When TaAl in P4/mmm, No. 123 is calculated with DFT-r2SCAN (remark: doubtful), the electronic DOS in a window of about ±0.2 eV centered on the Fermi energy is 0.372 states/eV per atom.
When KCuH2O2 in Amm2, No. 38 is calculated with WC (remark: doubtful), the electronic DOS in a window of about ±0.2 eV centered on the Fermi energy is 0.096 states/eV per atom.
When MnP-type NiSi in Pnma (-0.8% biaxial strain in the (010) plane) is calculated with DFT-r2SCAN, the electronic DOS in a window of about ±0.2 eV centered on the Fermi energy is 0.232 states/eV per atom.
When CaCu5-type LaNi5 is calculated with DFT-PBE, the electronic DOS in a window of about ±0.2 eV centered on the Fermi energy is 0.959 states/eV per atom, the spin polarization P close to the Fermi level is -28.18 % and the largest atomic spin magnetic moment is 0.343 Bohr magnetons.
We ran DFT-PBEsol on hexagonal NbSi2 (-1.2% biaxial strain in the (0001) plane) and found that its electronic DOS in a window of about ±0.2 eV centered on the Fermi energy is 0.408 states/eV per atom, its elastic strain energy is 6.134 meV per atom and its mean in-plane stress (negative in compression) is -5.466 GPa.
When MnTe in P63/mmc, No. 194 (-1% biaxial strain in the (0001) plane) is calculated with DFT-PBEsol (remark: doubtful), the electronic DOS in a window of about ±0.2 eV centered on the Fermi energy is 0.409 states/eV per atom.
We ran DFT-r2SCAN on ordered Zr0.5Ti0.5N in P-6m2, No. 187 (+0.75% biaxial strain in the (0001) plane) and found that its electronic DOS in a window of about ±0.2 eV centered on the Fermi energy is 0.274 states/eV per atom, its elastic strain energy is 2.097 meV per atom and its mean in-plane stress (negative in compression) is 4.605 GPa.
When Cu6ZnBi in Pmm2, No. 25 (+2% biaxial strain in the (010) plane, other dimensions held) is calculated with DFT-r2SCAN, the electronic DOS in a window of about ±0.2 eV centered on the Fermi energy is 0.286 states/eV per atom, the elastic strain energy is 7.706 meV per atom and the mean in-plane stress (negative in compression) is 4.545 GPa.